Calculated properties

[DFT (r2SCAN)] MnRhCuAu (I-4m2): net magnetic moment = 0.00 μB per atom
[r2SCAN+rVV10 shifted to the HSE06 gap] Rb2S3TeY2 (P3m1): refractive index at long wavelengths = 2.27, electronic permittivity = 5.16, refractive index at 589 nm = 2.45, birefringence at long wavelengths = 0.107, birefringence at 589 nm = 0.197, onset of direct absorption at 1 per μm = 2.68 eV
[DFT (r2SCAN)] AsCdGeP (I2_12_12_1): mean Bader charge (Cd) = 0.60 e, mean Bader charge (Ge) = 0.66 e, mean Bader charge (As) = -0.55 e, mean Bader charge (P) = -0.71 e
[DFT (r2SCAN)] MoNbZr (I4mm): mean Bader basin volume (Zr) = 16.2 Å³, mean Bader basin volume (Nb) = 18.7 Å³, mean Bader basin volume (Mo) = 21.0 Å³
[r2SCAN+U+rVV10] AgBr4CoTl (I-4): sizes of spin moments (with spin-orbit coupling, Co) = 2.62 μB, net spin moment (with spin-orbit coupling) = 3.00 μB per formula unit
[DFT (r2SCAN)] CaGe4Pd4Sc2 (Immm): reflectance (450 nm) = 48 %, reflectance (550 nm) = 49 %, reflectance (633 nm) = 46 %, reflectance (650 nm) = 45 %
[DFT (r2SCAN)] NRhTi2 (R-3m): mean Bader charge (Ti) = 1.55 e, mean Bader charge (Rh) = -1.25 e, mean Bader charge (N) = -1.84 e
[r2SCAN shifted to the HSE06 gap + spin-orbit coupling] SrLaBi2S6 (P21/c): refractive index at 589 nm (along b) = 3.31, refractive index at 589 nm (at 9° from c) = 3.71, refractive index at 589 nm (nearly perpendicular to the bc plane) = 3.96